Simulation summary

Compound & Symmetry & Theory & Result \\
\hline
EuPd2As2 & I4/mmm & r²SCAN & band centre from the Fermi level (filled shells, As 4s) -11.77 eV; electrons per atom (filled shells, As 4p) 3.5; band centre from the Fermi level (filled shells, As 4p) -4.12 eV \\
AlCuMn$_4$Se$_8$ & F$\bar{4}$3m & r²SCAN & band centre from the Fermi level (filled shells, Se 4p) -3.35 eV \\
CLa$_6$Te$_5$ & C2/m & r²SCAN+rVV10 & band centre from the Fermi level (filled shells, Te 5s) -11.94 eV; electrons per atom (filled shells, Te 5p) 4.4; band centre from the Fermi level (filled shells, Te 5p) -3.67 eV \\
Au$_2$SiTe$_4$ & I$\bar{4}$2m & r²SCAN+rVV10 & band centre from the Fermi level (filled shells, Te 5p) -3.12 eV \\
K$_2$Te$_2$Tl & Ibam & r²SCAN+rVV10 & band centre from the Fermi level (filled shells, Te 5s) -10.59 eV; electrons per atom (filled shells, Te 5p) 4.8; band centre from the Fermi level (filled shells, Te 5p) -1.91 eV \\
Bi$_2$Cs$_2$Tl & C2/c & r²SCAN+rVV10 & band centre from the Fermi level (filled shells, Bi 6s) -10.27 eV; electrons per atom (filled shells, Bi 6p) 3.7; band centre from the Fermi level (filled shells, Bi 6p) -1.42 eV \\
AgBr$_5$CuTl$_2$ & Cmc2$_1$ & r²SCAN+U+rVV10 & band centre from the Fermi level (filled shells, Cu 3d) -2.05 eV; electrons per atom (filled shells, Br 4p) 5.4; band centre from the Fermi level (filled shells, Br 4p) -2.35 eV \\
Chevrel-phase LuMo$_6$Se$_8$ & - & r²SCAN & band centre from the Fermi level (filled shells, Se 4p) -3.60 eV \\
CCaInLa$_2$ & P4/mmm & r²SCAN & band centre from the Fermi level (filled shells, In 5p) -0.64 eV; electrons per atom (filled shells, C 2p) 3.4; band centre from the Fermi level (filled shells, C 2p) -1.34 eV \\
Ag2AsSe5 & P1 & r²SCAN+rVV10 & band centre from the Fermi level (filled shells, Se 4p) -3.23 eV \\
BaEuS$_3$Zn & Cmcm & r²SCAN+rVV10 & band centre from the Fermi level (filled shells, Zn 3d) -8.62 eV; electrons per atom (filled shells, S 3p) 5.0; band centre from the Fermi level (filled shells, S 3p) -4.09 eV \\
AuBa$_2$S$_5$Zr & Cmc2$_1$ & r²SCAN+rVV10 & band centre from the Fermi level (filled shells, S 3p) -2.48 eV \\
Nb$_6$S$_8$Sn & P$\bar{3}$ & r²SCAN & band centre from the Fermi level (filled shells, S 3p) -4.75 eV \\
Bi$_3$La$_6$SeTe$_2$ & C2/m & r²SCAN+rVV10 & band centre from the Fermi level (filled shells, Se 4p) -4.31 eV \\
Al$_3$C$_3$Mn$_4$Y$_2$ & C2/c & r²SCAN & band centre from the Fermi level (filled shells, C 2p) -3.74 eV \\
Ca2InSbAs & P21/m & r²SCAN+rVV10 & band centre from the Fermi level (filled shells, Sb 5p) -2.59 eV; electrons per atom (filled shells, As 4s) 1.7; band centre from the Fermi level (filled shells, As 4s) -11.04 eV; electrons per atom (filled shells, As 4p) 4.6; band centre from the Fermi level (filled shells, As 4p) -2.75 eV \\